Computed values

r2SCAN+rVV10 run on hydrogenated amorphous silicon carbide (SiC:H) with 42% H (modelled as Si40C44H60), reaction Si-Si + CH3OH → Si-OCH3 + H-Si of one molecule with one Si-Si bond, at one 2.47 Å bond picked as typical, with the attacked Si bonded to 3 C and 1 Si, and the leaving Si to 3 C and 1 Si at angles of 101°, 110° and 119° to the bond, in the product (remark: the glass is a bond-switching model) finished: interatomic distance between the attacked and leaving silicon atoms = 3.60 Å, d(Si–O) between the attacked atom and the O from the molecule = 1.65 Å, distance between the attacking molecule's oxygen and the transferring hydrogen = 2.07 Å, distance between the leaving Si and the transferred H = 1.46 Å